Calculated properties

Q: What does DD-PBE0 give for an O vacancy holding two H in amorphous In-Ga-Zn oxide (In:Ga:Zn = 1:1:2) (mean over sites) (remark: a learned potential made the glass; not checked against measurements)?
A: The trap depth E$_{c}$ − E$_{t}$ (+2/0) is 0.06 eV and the E$_{CBM}$ − ε(+2/0), with any energy-lowering hop made in each charge state is 0.14 eV.

Task: estimate the HSE06 on r²SCAN geometries result for an O atom (bonded to 2 In, 1 Ga and 1 Zn at 1.89 to 2.30 Å) in non-crystalline In–Ga–Zn oxide with [In]:[Ga]:[Zn] = 1:3:2 (quenched sample no. 4, free of defects) (remark: such values missed their lab check; a learned potential made the glass; the sign means little, as η is near 1).
Answer: ¹⁷O C_Q -2.46 MHz

Q: What does ωB97X-D3(BJ) give for the reactant complex of the gas-phase reaction Al(CH3CH(CH3)O)(CH3)2 + SiH(OSiH3)3 → AlH(CH3CH(CH3)O)(CH3) + Si(CH3)(OSiH3)3 (singlet; second reactant: a molecular model of a hydride; surface modeled: silica)?
A: The entropy with respect to the infinitely separated reactants (298 K, 1 bar) is -229.8 J/(mol K), the additional inter-reactant Al–O bond distance is 1.89 angstrom, the Mayer bond order of the additional Al–O bond between the two reactants is 0.56, the additional inter-reactant O–Si bond distance is 1.91 angstrom, the Mayer bond order of the additional O–Si bond between the two reactants is 0.58 and the q$_{Hirshfeld}$ (first reactant fragment) is 0.05 e.

Task: estimate the BEEF-vdW on rescaled rev-vdW-DF2 geometries result for Ti substituting for one Nb atom at a depth of 4.1 Å in Si-terminated NbSi$_{2}$(10$\bar{1}$2) (remark: the same calculation in rev-vdW-DF2 missed its lab check on pure metals).
Answer: substitution energy of Ti for Nb relative to bulk Ti and bulk Nb 0.10 eV

Task: estimate the r²SCAN ΔSCF result for amorphous InGaZnO$_{4}$ with a low mass density of 5.24 g cm⁻³ (defects: none) (remark: such values missed their lab check; a learned potential made the glass).
Answer: change in the mean binding-energy difference O 1s less In 3d (relative to crystalline In2O3, highest of 8 quenched samples) 0.29 eV, 1σ of Δ⟨E$_{B}$(O 1s) − E$_{B}$(In 3d)⟩ over 8 quenched samples 0.09 eV, change in the mean binding-energy difference O 1s less Zn 2p (relative to crystalline ZnO, mean over 8 quenched samples) -0.31 eV, change in the mean binding-energy difference O 1s less Zn 2p (relative to crystalline ZnO, lowest of 8 quenched samples) -0.40 eV, change in the mean binding-energy difference O 1s less Zn 2p (relative to crystalline ZnO, highest of 8 quenched samples) -0.12 eV and 1σ of Δ⟨E$_{B}$(O 1s) − E$_{B}$(Zn 2p)⟩ over 8 quenched samples 0.1 eV

Q: What does r²SCAN+rVV10 give for NH adsorbed on β-Si3N4(0001) with 6.0 NH2 and 6.0 NH per nm² (adsorbed as the whole molecule, 0.67 per square nanometre) (remark: at best metastable, as a reacted form is lower in r2SCAN+rVV10)?
A: The shortest bond length between adsorbate N and surface N is 1.46 angstrom, the shortest N-H···N hydrogen bond length, from surface H to acceptor N is 1.77 angstrom and the largest change in N-H bond length on adsorption is -0.020 angstrom.

Task: estimate the r2SCAN meta-GGA result for a substitutional Ni impurity at the Sn site (NiSn) in rutile SnO$_{2}$ [P4$_{2}$/mnm] (charge 0, atom: Sn with 6 O at 2.05 to 2.07 Å, 4.8 Å from the defect).
Answer: ground-state partial charge on tin from Bader analysis 2.58 e and defect-induced change in the Bader charge on tin 0.00 e

Task: estimate the r²SCAN+rVV10 result for one Mn atom on free-standing monolayer h-BN with a single B vacancy, at 6% biaxial tension (where it lands, in a periodic sheet of 71 atoms).
Answer: highest occupied molecular orbital (HOMO) energy with respect to the vacuum on the atom's side of the sheet -5.25 eV and E$_{LUMO}$ vs. vacuum level on the side with the atom -4.17 eV

Q: What does ωB97M-V//ωB97X-D3(BJ) give for the gas-phase dissociation MoF5(SMe)⁻ → MoF5 + SMe⁻ (remark: not checked against measurements; far from the other functionals)?
A: The 0 K dissociation energy is 3.37 eV.

Q: What does PBE0-D3(BJ) give for the gas-phase reaction SiHMe(OEt)2 → SiH(OEt)2 + Me?
A: The bond dissociation energy at 298 K (as an enthalpy) is 383.9 kJ mol⁻¹ and the entropy of reaction at 298 K and 1 bar is 171 J/(mol K).

Q: What does RPBE give for a single Rh adatom at a densely packed step edge of Mo(110) (remark: the same calculation in r2SCAN+rVV10 missed its lab check on metal adatoms)?
A: The energy change on adsorbing a free atom at the step's foot (negative if bound) is -5.621 eV.

Q: What does PBEsol on rescaled r²SCAN geometries give for a free-standing 0.72 nm thick (100) film of Cu [Fm$\bar{3}$m] (4 atomic layers thick, top surface covered by an ordered hydrogen overlayer at 7.8 atoms nm⁻²) (remark: not checked against measurements)?
A: The adsorption energy per H atom relative to ½ H$_{2}$ (negative = bound, no ZPE) is -0.34 eV.